Computed values

monoclinic hafnium(IV) oxide, titanium incorporated on the hafnium sublattice next to sulfur incorporated on the oxygen sublattice, in its lowest form at each charge | hybrid DFT (HSE06) (remark: not checked against measurements) | ΔV_rel (q = -2, EF = EV) 5.5 Å^3 | relaxation volume for q = -2, EF at the CBM 5.4 Å^3